Relaxed structures from a DFT study of interstitial O near the interface of amorphous Al2O3 on amorphous SiO2

They can include metastable forms and reference structures, such as a clean host or a free molecule. Learned potentials proposed many of the starting structures, and made any amorphous part.

A periodic cell (Al104O297Si70, charge +1, net moment 1 μB), relaxed in HSE06:
471
Lattice="11 11 0 -11 11 0 0 0 24.3453" pbc="T T T"
Al 2.1 8.887 0.032
Al 2.312 19.449 0.05
Al 2.445 2.841 0.076
Al -5.618 12.018 0.07
Al 5.316 12.079 0.126
Al 2.428 13.916 0.169
O 2.839 17.359 0.241
O 0.942 1.938 0.312
O 2.988 6.111 0.316
Si -3.942 7.405 0.284
Si 7.01 7.459 0.28
O -6.892 8.781 0.334
O 3.929 8.922 0.314
Si -2.195 5.137 0.44
O 0.927 13.037 0.357
O -6.954 13.108 0.434
O 4.02 13.212 0.534
Si -2.187 16.233 0.452
O -8.744 10.332 0.593
Al -5.072 15.828 0.594
Al 5.913 15.819 0.633
O 2.141 10.567 0.718
Al -10.273 11.229 0.783
Al -0.554 2.798 0.866
Al 0.47 11.387 0.929
Al -0.542 13.9 0.88
O -3.441 4.352 1.185
O -5.004 6.547 1.223
O 5.951 6.559 1.173
Al -1.195 7.741 1.208
O 8.018 8.337 1.249
O -3.41 15.406 1.19
Al -1.222 18.8 1.21
O -2.956 8.288 1.265
O -1.345 12.408 1.305
O 9.412 12.505 1.256
Al -7.253 10.112 1.544
O -1.515 6.03 1.645
O 1.765 8.101 1.598
Al 3.657 10.207 1.615
O 2.565 3.54 1.729
O -5.867 11.2 1.682
O 5.056 11.265 1.741
O -1.547 17.087 1.71
O 1.806 19.027 1.699
O 2.535 14.673 1.815
Al 2.323 6.423 1.876
Al 2.324 17.359 1.961
Al -6.878 13.877 2.111
O -5.63 15.056 2.05
O 5.347 15.114 2.124
Al 4.08 13.956 2.234
O -0.152 3.523 2.427
O -10.463 10.895 2.543
O -0.208 14.595 2.455
O -0.545 8.493 2.599
Al -2.478 12.219 2.613
Al 8.434 12.278 2.624
O -0.535 19.559 2.575
O 0.452 10.879 2.663
O 1.15 5.535 2.846
Al 7.345 9.118 2.815
O -3.501 10.798 2.791
O 7.404 10.856 2.799
Al 5.325 6.811 2.893
Al -3.593 9.046 2.874
Al 1.163 9.22 2.886
Al 1.212 20.241 2.858
Al -3.948 4.111 3.039
Al -0.731 5.137 2.976
Al -5.619 6.777 2.962
O -5.201 8.44 3.028
O 5.759 8.47 2.961
O -3.916 13.255 2.986
Al -3.947 15.113 2.991
O 1.116 16.564 2.951
Al 1.484 3.673 3.125
O -7.968 9.911 3.127
O 7 13.28 3.124
Al -0.774 16.192 3.052
O 3.583 6.519 3.188
O 2.965 9.944 3.201
Al -5.086 11.862 3.193
Al 1.433 14.742 3.239
O 3.628 17.454 3.221
Al 5.844 11.879 3.28
O -6.618 12.964 3.594
O -2.315 4.406 3.693
O 4.305 12.986 3.69
O 1.6 1.986 3.871
O -2.38 15.385 3.863
O -4.744 16.613 3.852
Al 0.233 0.909 3.968
O -4.754 5.58 3.992
O 9.489 12.321 4.049
O 1.533 13.051 3.967
O -2.63 8.299 4.122
O 8.339 8.402 4.061
Al 0.212 11.89 4.084
O -1.527 12.345 4.111
Al -0.829 7.931 4.332
Al -0.857 19.054 4.288
O 2.677 4.061 4.404
O -0.833 6.203 4.352
O -0.893 17.327 4.383
O 0.935 8.512 4.5
O 2.769 15.08 4.451
O 0.921 19.607 4.5
Al -7.161 10.288 4.628
O -5.472 10.844 4.618
Al 2.946 5.749 4.724
Al 3.766 10.338 4.71
O 5.458 10.835 4.685
Al 3.018 16.762 4.808
Al -7.917 13.314 4.928
Al 3.025 13.363 5.048
O -0.077 15.003 5.084
Al -1.912 5.132 5.357
Al -1.869 16.238 5.426
Al -1.648 2.26 5.545
O -0.146 3.114 5.506
O -7.451 8.772 5.533
O 0.208 10.811 5.536
O -10.846 10.903 5.494
O -8.064 11.496 5.55
O 3.479 8.854 5.638
O -0.21 13.817 5.587
O 4.344 5.618 5.738
Al 7.714 8.178 5.712
O 2.913 11.588 5.681
Al -2.026 13.075 5.668
Al -4.879 16.895 5.661
Al -4.869 5.906 5.811
Al -3.105 8.107 5.85
O -3.142 17.358 5.934
Al 1.873 19.304 5.908
O -3.062 6.287 6.046
Al 1.811 8.31 5.971
O -3.868 12.688 5.978
O 4.29 16.829 5.986
O 1.791 17.54 5.987
O -2.657 3.59 6.082
O 1.956 6.573 6.093
O 5.969 7.694 6.088
O -3.003 9.929 6.1
O 7.885 9.981 6.084
Al -4.399 10.981 6.059
O -4.891 7.717 6.185
O -1.145 8.26 6.21
Al 6.447 11.013 6.203
O -1.216 19.421 6.167
Al 9.6 10.363 6.491
Al -1.29 10.207 6.571
Al -9.444 11.105 6.557
O 6.5 12.651 6.556
O -7.479 13.873 6.633
O -2.36 14.669 6.552
O -0.707 5.399 6.718
Al 1.534 11.094 6.664
Al -6.257 8.582 6.802
Al 4.668 8.537 6.891
O -1.531 12.004 6.915
O 9.396 12.123 6.884
O 3.113 14.102 6.895
O -4.939 15.428 6.863
O -0.926 16.7 6.95
Al -0.013 3.852 7.046
O 5.927 15.484 6.97
O -5.439 10.115 7.138
Al -3.954 14.031 7.144
Al 7.038 14.142 7.14
Al 4.276 4.501 7.167
O -9.31 9.458 7.304
O 5.571 9.984 7.253
O 1.66 9.46 7.4
Al 4.16 15.572 7.416
O 1.577 4.198 7.648
Al 1.289 16.771 7.552
Al -1.109 18.315 7.567
O 1.25 1.364 7.723
Al -1.193 6.802 7.686
Al 1.843 5.919 7.81
O 1.052 12.296 7.814
O 0.659 15.151 7.877
Al -1.201 15.225 7.969
Al 2.496 2.75 8.221
O 3.578 5.945 8.198
O 10.005 10.231 8.232
Al 1.821 13.854 8.167
O -0.922 10.237 8.338
O 2.901 16.581 8.284
Al -0.507 1.189 8.382
O -0.803 3.013 8.412
O -6.965 8.713 8.42
O 0.478 6.904 8.483
O -2.381 7.992 8.454
O 4.007 8.763 8.533
Al -0.645 12.067 8.5
O 0.418 18.093 8.464
O -2.386 18.729 8.699
O -2.134 5.632 8.805
O -4.239 13.47 8.768
Al -5.274 9.679 8.908
O -1.258 13.706 8.892
O 7.419 14.288 8.894
O -6.899 14.674 8.894
Al -8.53 9.313 8.959
Al 2.452 9.363 9.042
Al 5.703 9.635 8.998
O -3.682 10.542 9.11
O 4.468 15.068 9.227
O -2.426 15.905 9.191
Al -1.954 3.968 9.335
Al -2.248 9.545 9.29
Al 8.798 9.461 9.318
O 7.319 10.384 9.311
Al -3.324 6.791 9.451
Al -3.537 17.363 9.528
O -6.006 11.173 9.569
O 6.226 8.009 9.697
O -4.734 8.103 9.651
O 5.098 11.193 9.707
Al -5.317 14.529 9.666
O -5.118 16.28 9.792
O 1.992 2.634 9.932
Al 3.846 5.4 9.946
Al 6.08 14.938 9.88
O -8.562 10.748 9.953
O 2.471 10.827 10.005
O 1.812 13.709 9.953
O 1.901 5.421 10.107
Al 3.307 16.19 10.078
O -0.126 0.889 10.169
O -4.573 5.616 10.191
Al -4.365 11.897 10.152
Al 0.624 17.925 10.229
Al 0.782 6.819 10.251
O 2.034 8.121 10.295
O -0.119 11.777 10.334
Al -2.144 14.342 10.324
O 1.972 19.108 10.261
O 1.518 16.433 10.415
Al 6.71 11.712 10.476
O -2.614 12.44 10.709
Al -9.372 12.142 10.802
O -1.303 4.09 10.922
O 9.446 9.789 10.889
O -1.849 9.888 10.944
Al 1.599 12.166 10.873
O 8.347 12.218 10.882
Al -6.875 10.756 11.04
O 4.097 17.621 10.984
O 4.217 6.781 11.126
O -2.957 7.145 11.127
Al 4.088 10.85 11.09
O -5.163 13.473 11.069
O 6.064 13.614 11.104
Al 1.753 3.902 11.248
Al -5.001 7.146 11.183
Si 9.658 11.346 11.195
Si -1.452 11.387 11.244
O -0.663 15.002 11.194
O -0.737 18.173 11.226
O -0.406 7.402 11.304
Al 1.24 14.858 11.309
O -3.351 17.759 11.273
Al 5.909 7.483 11.351
Si 3.075 18.815 11.488
O 3.57 4.168 11.56
Si 3.092 7.906 11.567
O -7.082 9.128 11.647
O 3.951 9.221 11.663
O -5.05 10.998 11.716
O -3.118 14.821 11.743
O 3.056 15.092 11.757
O 5.865 11.046 11.952
O -7.87 11.839 12.028
O 3.097 11.908 12.107
O 1.045 2.323 12.168
Si -1.738 7.207 12.182
Si -2.018 18.089 12.189
O 0.904 13.218 12.332
Si -1.781 4.331 12.437
Si -4.356 14.057 12.407
O -3.385 4.147 12.52
O 1.139 4.942 12.535
Si 6.444 14.098 12.646
O 10.217 11.625 12.686
Si -0.927 15.52 12.738
O 2.129 18.259 12.683
O 2.226 7.377 12.794
O -4.866 7.795 12.79
O -1.116 11.672 12.789
O 6.032 8.078 12.949
O 0.718 15.929 12.9
O -1.542 5.811 12.983
O -1.776 16.79 13.142
Si 4.005 4.085 13.153
O 5.214 14.971 13.237
O -5.369 15.079 13.174
O -2.378 19.284 13.202
Si -0.138 2.003 13.271
O -2.237 8.24 13.323
Si -4.736 11.3 13.28
O -4.011 12.768 13.332
Si 3.613 14.974 13.289
O -1.151 3.223 13.404
Si -0.294 12.897 13.44
Si 1.845 5.954 13.542
Si 6.152 11.348 13.522
Si -7.576 12.103 13.626
O 6.808 12.831 13.575
Si 3.272 12.044 13.743
O -1.163 14.244 13.662
Si 1.675 17.051 13.67
Si -3.789 8.469 13.784
O -7.54 13.705 13.825
Si 7.186 8.598 13.923
O -3.92 10.099 13.932
O 3.301 5.3 13.964
O -6.164 11.451 14.02
O 3.143 13.623 14.055
O 2.991 16.23 14.121
O 7.075 10.214 14.168
O 4.692 11.445 14.205
O 2.173 11.143 14.48
O -8.659 11.29 14.489
O 0.865 6.333 14.75
O 0.271 1.717 14.798
O 0.736 17.628 14.808
O 0.085 12.516 14.937
O -4.013 7.854 15.258
O 7.109 7.866 15.346
Si -9.805 11.653 15.57
Si 1.128 11.531 15.656
O 0.389 21.363 16.077
Si 0.101 6.461 16.158
O 0.421 10.251 16.253
Si 0.017 17.606 16.256
O -1.103 5.395 16.391
O -0.55 7.925 16.404
O -1.154 16.494 16.4
O -0.643 19.053 16.505
O -9.113 12.328 16.833
O 1.89 12.336 16.796
Si -4.111 7.859 16.854
Si 6.913 7.871 16.942
Si -0.23 20.429 17.241
O 1.228 6.234 17.274
O -5.536 7.237 17.307
O 5.445 7.313 17.315
Si -0.259 9.235 17.296
O 1.181 17.273 17.301
O -3.912 9.421 17.352
O 7.16 9.425 17.424
O -3.106 6.749 17.461
O -2.767 12.158 17.592
O 8.143 12.23 17.556
O -3.17 17.702 17.575
O 1.717 3.715 17.742
Si -2.095 5.521 17.68
O 1.691 14.724 17.735
Si -2.114 16.503 17.726
O -2.793 4.041 17.881
O -7.756 8.268 17.927
O -2.726 14.986 17.888
O 3.211 8.258 17.955
O -1.53 9.909 18.004
O 9.54 10.122 17.994
Si -2.989 10.57 18.078
Si 8.031 10.652 18.09
Si 1.89 13.189 18.144
Si 1.895 2.188 18.172
Si 1.917 5.213 18.289
O 3.483 5.64 18.311
Si -6.745 7.062 18.324
Si 4.253 7.078 18.349
Si 1.887 16.224 18.288
O 3.451 16.643 18.281
O 0.783 20.061 18.423
O 0.705 8.88 18.527
Si 8.015 13.563 18.538
Si -2.924 13.505 18.551
O -1.209 6.032 18.944
O -7.68 13.004 18.913
O 3.322 12.972 18.86
Si 2.216 8.929 19.026
Si -8.733 8.986 18.985
O -1.203 17.019 18.964
O 0.779 1.605 19.218
O -8.241 10.474 19.246
O 2.648 10.452 19.235
O 0.785 12.608 19.203
O -4.418 13.289 19.174
O 6.536 13.329 19.195
O -3.651 10.789 19.558
O 7.399 10.855 19.578
O 1.154 5.255 19.725
O 1.152 16.261 19.738
O -1.925 2.466 19.784
O -1.894 13.432 19.824
O -6.286 7.211 19.886
O 4.737 7.233 19.902
Si 3.369 11.723 19.892
Si -7.624 11.766 19.954
O 4.89 11.358 20.133
Si -4.611 11.978 20.126
Si 6.361 11.992 20.116
Si -0.309 5.729 20.255
O -6.108 11.438 20.255
Si -0.31 16.729 20.282
O 2.335 19.102 20.341
O 2.349 8.066 20.381
Si 0.809 1.335 20.833
Si 0.855 12.349 20.822
O -1.246 4.694 21.057
Si -7.353 7.502 21.076
Si 3.679 7.504 21.111
O -1.245 15.686 21.077
Si -1.397 3.123 21.179
O -8.608 12.139 21.213
O 2.438 12.142 21.179
Si -1.339 14.111 21.198
O -0.044 0.087 21.384
O -0.032 6.841 21.358
O -0.007 11.124 21.409
O -0.051 17.851 21.375
O 0.095 2.595 21.534
O 0.179 13.635 21.512
O -4.307 12.41 21.625
O 6.58 12.402 21.634
O 3.393 6.214 22.01
O -6.731 8.634 22.044
O 4.272 8.696 22.026
O 3.325 17.207 21.965
O -1.133 8.963 22.11
O -1.168 19.953 22.148
O -2.412 2.806 22.39
O -2.29 13.757 22.45
Si -0.046 7.855 22.588
Si -0.918 10.472 22.591
Si 10.024 10.486 22.581
Si -0.065 18.857 22.62
O 8.598 11.217 22.726
O -2.348 11.178 22.782
Si -3.244 12.508 22.806
Si 7.677 12.535 22.791
O 1.441 8.416 22.899
O 1.432 19.361 22.945
O 2.516 3.994 23.183
Si 3.458 5.288 23.336
Si -5.984 9.165 23.335
O -5.855 10.732 23.323
O 2.427 15.093 23.295
Si 3.375 16.378 23.345
Si 4.916 9.249 23.36
O 5.035 10.82 23.356
O -4.6 8.351 23.545
O -5.993 15.813 23.535
O 6.305 8.449 23.618
O 4.902 15.917 23.636
O -3.084 6.214 23.909
O -3.099 17.284 23.913
O -0.566 7.336 24.028
O -0.313 21.441 24.042
O -0.234 10.403 24.051
O -0.596 18.305 24.052
O -4.069 12.732 24.175
O 6.851 12.782 24.156
O -1.104 4.143 24.25
O -1.108 15.223 24.265

A periodic cell (Al104O297Si70), relaxed in HSE06:
471
Lattice="11 11 0 -11 11 0 0 0 24.3453" pbc="T T T"
Al 2.334 19.359 0.047
Al 2.454 2.864 0.083
Al 2.071 8.916 0.069
Al -5.63 12.014 0.058
Al 5.281 12.106 0.167
Al 2.417 13.952 0.229
O 2.839 17.352 0.219
O 0.964 1.939 0.308
Si -3.93 7.398 0.263
Si 7.008 7.475 0.318
O -6.871 8.743 0.319
O 3.904 8.944 0.336
O 0.927 13.05 0.342
Si -2.178 5.141 0.438
O 2.97 6.146 0.351
O -6.939 13.137 0.421
Si -2.191 16.228 0.494
O -8.726 10.282 0.583
O 3.995 13.235 0.629
Al 5.922 15.808 0.637
Al -5.077 15.854 0.634
O 2.117 10.589 0.758
Al -10.222 11.219 0.757
Al -0.553 13.907 0.836
Al -0.537 2.802 0.859
Al 0.439 11.423 0.966
O -3.426 4.359 1.187
O -4.992 6.544 1.202
O 5.947 6.58 1.214
Al -1.188 7.763 1.219
O -1.365 12.411 1.25
O 9.399 12.532 1.234
O -3.421 15.408 1.228
O -2.955 8.282 1.252
O 8.039 8.328 1.28
Al -1.211 18.737 1.254
Al -7.236 10.067 1.532
O -1.493 6.04 1.638
O 1.747 8.144 1.644
Al 3.642 10.239 1.636
O 2.57 3.543 1.737
O -5.897 11.202 1.66
O 1.832 18.981 1.704
O 5.07 11.256 1.76
O 2.517 14.792 1.835
O -1.523 17.033 1.765
Al 2.325 6.475 1.918
Al 2.325 17.285 1.963
Al -6.871 13.886 2.113
O -5.644 15.087 2.09
O 5.361 15.134 2.142
Al 4.036 14.042 2.327
O -0.134 3.54 2.414
O -0.192 14.572 2.391
O -10.425 10.902 2.517
O -0.565 8.561 2.598
Al -2.5 12.19 2.559
Al 8.448 12.299 2.616
O -0.511 19.578 2.559
O -3.549 10.787 2.692
O 0.431 10.984 2.714
Al 7.363 9.143 2.821
O 7.42 10.88 2.8
Al 1.247 20.233 2.826
O 1.163 5.55 2.866
Al -5.609 6.776 2.941
Al 5.348 6.829 2.939
Al -3.606 9.049 2.85
Al 1.14 9.324 2.913
O -3.937 13.246 2.946
Al -3.932 4.129 3.046
Al -0.713 5.154 2.979
O -5.217 8.447 2.996
O 5.786 8.486 2.993
Al -3.95 15.099 3.025
O 1.118 16.585 3.018
Al 1.497 3.694 3.136
O -7.947 9.911 3.119
O 7.027 13.299 3.14
O 3.6 6.548 3.221
O 2.966 9.984 3.226
Al -5.088 11.855 3.159
Al -0.75 16.094 3.162
O 3.649 17.449 3.198
Al 5.858 11.9 3.291
Al 1.389 14.767 3.348
O -6.62 12.959 3.585
O -2.293 4.418 3.692
O 4.363 12.997 3.715
Al 0.266 0.909 3.936
O 1.609 2.011 3.889
O 1.648 13.05 3.922
O -2.399 15.322 3.943
O -4.717 16.623 3.894
O -4.724 5.608 3.99
O 9.527 12.342 4.024
O -2.648 8.329 4.115
O 8.366 8.457 4.072
Al 0.162 12.095 4.147
O -1.65 12.233 4.084
O -0.841 6.247 4.335
Al -0.839 7.977 4.326
Al -0.826 19.086 4.27
O 2.713 4.077 4.401
O 2.888 15.081 4.414
O -0.954 17.372 4.364
O 0.925 8.549 4.502
O 0.959 19.628 4.475
Al -7.135 10.321 4.61
O -5.443 10.873 4.615
Al 2.987 5.758 4.748
Al 3.784 10.368 4.724
O 5.486 10.852 4.711
Al 3.047 16.77 4.786
Al -7.892 13.335 4.932
O 0.07 15.081 4.871
Al 3.069 13.37 5.052
Al -1.903 5.17 5.351
O -0.237 13.759 5.363
Al -1.625 2.321 5.492
O -0.149 3.22 5.463
O -7.418 8.812 5.524
O -10.807 10.937 5.473
O 0.213 10.874 5.529
O -8.033 11.522 5.547
Al -1.826 16.269 5.453
O 3.492 8.871 5.634
Al -1.983 13.194 5.577
Al 7.715 8.209 5.699
O 2.95 11.606 5.715
Al -4.843 16.907 5.703
O 4.371 5.624 5.783
Al -4.852 5.94 5.81
Al -3.097 8.157 5.85
Al 1.911 19.33 5.881
O 5.975 7.709 6.035
Al 1.818 8.338 5.955
O 4.314 16.856 5.977
O -3.099 17.406 6.002
O 1.833 17.569 5.961
O -2.66 3.617 6.067
O -3.049 6.324 6.051
O 1.981 6.599 6.088
O -3.011 9.983 6.093
O 7.917 9.998 6.117
Al -4.385 11.07 6.072
O -3.893 12.788 6.051
O -1.114 19.505 6.13
O -4.875 7.755 6.193
O -1.159 8.302 6.196
Al 6.458 11.014 6.24
Al -1.299 10.312 6.512
Al 9.64 10.424 6.452
Al -9.415 11.132 6.548
O 6.507 12.642 6.644
O -7.467 13.9 6.642
O -2.306 14.749 6.568
O -0.7 5.448 6.713
Al 1.537 11.119 6.653
Al -6.23 8.639 6.795
O 9.431 12.187 6.831
Al 4.676 8.523 6.874
O -1.548 12.098 6.868
O 3.143 14.12 6.886
O -0.82 16.755 6.929
Al -0.013 3.899 7.031
O -4.902 15.496 6.957
O 5.949 15.503 6.961
O -5.423 10.175 7.148
Al 7.057 14.159 7.146
Al 4.303 4.505 7.213
Al -3.872 14.116 7.235
O -9.285 9.484 7.289
O 5.621 9.931 7.274
O 1.677 9.478 7.387
Al 4.187 15.589 7.403
Al 1.32 16.771 7.501
Al -0.952 18.392 7.483
O 1.574 4.218 7.645
O 1.272 1.395 7.711
Al -1.189 6.853 7.67
Al 1.842 5.94 7.786
O 1.06 12.318 7.806
O 0.692 15.164 7.87
Al -1.136 15.259 7.941
Al 1.843 13.865 8.138
Al 2.501 2.775 8.229
O 10.063 10.347 8.204
O 3.552 5.905 8.253
O -0.938 10.303 8.283
O 2.924 16.585 8.269
Al -0.484 1.244 8.359
O -0.793 3.057 8.4
O -2.382 8.026 8.448
O -6.944 8.754 8.415
Al -0.653 12.126 8.446
O 0.521 18.136 8.436
O 0.491 6.94 8.467
O 4.021 8.71 8.538
O -2.17 18.858 8.649
O -2.101 5.676 8.824
Al -5.266 9.705 8.911
O -4.102 13.687 8.927
O -1.271 13.75 8.881
O 7.447 14.326 8.895
O -6.883 14.639 8.919
Al -8.516 9.329 8.95
Al 2.462 9.362 9.024
Al 5.743 9.49 9.004
O -3.681 10.573 9.133
O -2.39 16.007 9.105
Al -2.232 9.589 9.25
O 4.494 15.076 9.222
Al -1.938 4.008 9.339
Al 8.924 9.545 9.304
Al -3.318 6.822 9.449
O 7.337 10.241 9.382
Al -3.215 17.593 9.389
O 6.306 7.742 9.508
O -5.987 11.186 9.618
O -4.736 8.119 9.651
O 5.113 11.066 9.677
Al -5.366 14.545 9.818
O 1.971 2.657 9.94
O 1.822 13.726 9.927
Al 6.099 14.941 9.89
Al 3.73 5.371 10.027
O -8.555 10.759 9.961
O 2.484 10.849 9.955
Al 3.322 16.187 10.064
O -0.122 0.954 10.17
O 1.818 5.41 10.155
O -4.554 5.624 10.197
Al 0.762 6.854 10.239
O -5.347 16.248 10.235
Al 0.673 17.939 10.204
O 1.978 8.181 10.309
O -0.116 11.802 10.297
Al -4.353 11.86 10.26
Al -2.242 14.351 10.263
O 2.009 19.125 10.26
O 1.533 16.436 10.399
Al 6.695 11.626 10.457
O -2.614 12.429 10.738
Al -9.366 12.158 10.803
Al 1.602 12.179 10.827
O 8.327 12.171 10.832
O -1.312 4.075 10.943
O 9.567 9.812 10.878
O -1.808 9.886 10.906
O 4.113 17.623 10.983
O 4.071 6.846 11.068
Al 5.907 6.932 11.146
O -2.977 7.176 11.133
Al -6.879 10.751 11.068
Al 4.06 10.838 11.066
O -5.223 13.39 11.144
O 6.062 13.585 11.084
O -3.197 17.676 11.145
Al -4.986 7.156 11.188
Si -1.425 11.386 11.222
Si 9.677 11.377 11.188
O -0.71 15.015 11.153
O -0.658 18.194 11.237
Al 1.668 3.9 11.285
O -0.429 7.384 11.312
Al 1.228 14.861 11.274
Si 3.093 18.813 11.493
O 3.478 4.143 11.618
Si 3.023 7.966 11.612
O -7.079 9.131 11.683
O -3.199 14.807 11.713
O 3.06 15.091 11.74
O 3.78 9.315 11.825
O -5.032 10.945 11.774
O 5.8 11.039 11.917
O -7.873 11.842 12.048
O 3.084 11.955 12.058
O 1.03 2.314 12.188
Si -1.76 7.214 12.188
Si -1.97 18.068 12.153
O 0.885 13.231 12.298
Si -4.394 14.03 12.443
O -3.401 4.085 12.536
Si -1.804 4.324 12.455
O 1.072 4.913 12.598
Si 6.436 14.021 12.639
O 6.027 7.772 12.7
O 10.171 11.658 12.697
Si -0.926 15.506 12.704
O 2.137 18.246 12.675
O 2.152 7.361 12.806
O -4.87 7.792 12.808
O -1.085 11.639 12.774
O 0.721 15.907 12.871
O -1.609 5.814 12.991
O -1.755 16.782 13.13
O -2.442 19.24 13.142
Si 3.946 4.065 13.197
O -5.424 15.043 13.207
Si -0.155 2.013 13.294
O -2.244 8.257 13.328
Si -4.74 11.283 13.335
Si 3.6 14.945 13.273
O 5.201 14.874 13.252
O -1.152 3.243 13.44
O -4.013 12.754 13.378
Si -0.299 12.893 13.413
Si 6.082 11.282 13.489
O 6.814 12.734 13.55
Si 1.798 5.947 13.564
O -1.19 14.229 13.619
Si 1.68 17.028 13.645
Si 3.222 12.045 13.699
Si -7.595 12.091 13.651
Si 7.044 8.421 13.755
Si -3.794 8.457 13.809
O -7.588 13.688 13.884
O 3.256 5.295 13.996
O -3.941 10.082 14.011
O 3.075 13.617 14.043
O 6.889 10.03 14.05
O -6.179 11.453 14.052
O 2.999 16.214 14.103
O 4.638 11.459 14.184
O 2.121 11.135 14.431
O -8.68 11.259 14.494
O 0.256 1.702 14.815
O 0.832 6.335 14.782
O 0.737 17.598 14.784
O 0.066 12.533 14.922
O 6.935 7.746 15.219
O -3.995 7.804 15.272
Si 1.102 11.53 15.628
Si -9.819 11.636 15.578
O 0.376 21.347 16.088
Si 0.078 6.46 16.188
O 0.392 10.256 16.243
Si 0.02 17.578 16.231
O -1.122 5.39 16.418
O -0.577 7.923 16.429
O -1.137 16.454 16.386
O -0.642 19.024 16.477
Si 6.866 7.833 16.826
O -9.119 12.319 16.833
O 1.88 12.327 16.767
Si -4.123 7.828 16.864
Si -0.245 20.394 17.234
O 1.206 6.233 17.306
O -5.559 7.211 17.293
O 5.425 7.302 17.324
Si -0.275 9.244 17.3
O 7.165 9.398 17.27
O 1.183 17.264 17.281
O -3.927 9.394 17.351
O -3.183 17.684 17.45
O -3.132 6.723 17.504
O 8.147 12.201 17.531
O -2.806 12.147 17.572
O 1.709 3.709 17.748
Si -2.108 5.501 17.711
O 1.67 14.713 17.727
Si -2.133 16.494 17.685
O -2.797 4.014 17.894
O -7.772 8.248 17.919
O -2.751 14.978 17.867
O 3.192 8.248 17.965
O -1.547 9.917 18.006
O 9.513 10.07 17.98
Si 8.004 10.606 18.018
Si -3.015 10.559 18.069
Si 1.877 13.174 18.12
Si 1.881 2.18 18.172
Si 1.906 5.206 18.306
O 3.47 5.635 18.329
Si -6.762 7.042 18.319
Si 1.861 16.212 18.285
O 3.427 16.625 18.299
Si 4.239 7.075 18.363
O 0.766 20.031 18.422
O 0.69 8.888 18.53
Si -2.95 13.495 18.532
Si 8.015 13.524 18.53
O 3.313 12.968 18.833
O -7.699 12.99 18.92
O -1.257 17.044 18.94
O -1.219 6.017 18.971
Si 2.201 8.932 19.031
Si -8.747 8.964 18.981
O 0.759 1.595 19.209
O -8.253 10.454 19.233
O 2.63 10.458 19.216
O 0.777 12.588 19.18
O -4.44 13.282 19.167
O 6.534 13.281 19.175
O -3.68 10.778 19.544
O 7.335 10.776 19.494
O 1.148 5.236 19.744
O 1.093 16.261 19.715
O -1.933 2.43 19.782
O -1.91 13.414 19.794
O -6.288 7.204 19.874
O 4.72 7.241 19.916
Si 3.352 11.725 19.875
Si -7.646 11.745 19.953
O 4.865 11.342 20.12
Si 6.351 11.936 20.083
Si -4.629 11.97 20.122
Si -0.314 5.711 20.279
O -6.128 11.431 20.26
Si -0.369 16.734 20.262
O 2.329 19.081 20.337
O 2.345 8.092 20.401
Si 0.779 1.304 20.822
Si 0.847 12.37 20.808
O -1.319 15.683 21.03
O -1.253 4.666 21.064
Si -7.353 7.487 21.069
Si 3.676 7.53 21.135
Si -1.415 3.095 21.18
O -8.64 12.103 21.208
O 2.43 12.156 21.16
Si -1.357 14.105 21.165
O 10.911 11.054 21.339
O -0.029 6.817 21.388
O -0.023 11.171 21.431
O -0.097 17.832 21.378
O 0.074 2.559 21.54
O 0.182 13.685 21.451
O 6.603 12.32 21.599
O -4.306 12.393 21.616
O 3.338 17.184 21.949
O 3.39 6.245 22.039
O -6.731 8.621 22.032
O 4.294 8.714 22.041
O -1.089 8.973 22.094
O -1.184 19.931 22.183
O -2.442 2.788 22.379
O -2.271 13.708 22.428
Si -0.024 7.859 22.599
Si -0.909 10.477 22.609
Si 10.017 10.473 22.58
Si -0.084 18.825 22.641
O -2.364 11.137 22.793
O 8.592 11.201 22.758
Si -3.243 12.479 22.801
Si 7.656 12.511 22.788
O 1.462 8.417 22.918
O 1.422 19.313 22.952
O 2.509 4.031 23.201
Si -5.977 9.151 23.323
O -5.863 10.72 23.313
O 2.446 15.072 23.296
Si 3.388 16.359 23.335
Si 3.448 5.326 23.372
Si 4.901 9.275 23.394
O 4.995 10.85 23.386
O -4.585 8.342 23.517
O -6.003 15.851 23.576
O 4.916 15.907 23.633
O 6.296 8.483 23.675
O -3.063 6.211 23.895
O -0.557 7.362 24.038
O -3.111 17.289 23.961
O -0.275 21.469 24.011
O -0.221 10.409 24.066
O 6.808 12.799 24.13
O -0.605 18.27 24.075
O -1.094 4.145 24.238
O -4.076 12.72 24.16
O -1.154 15.221 24.227
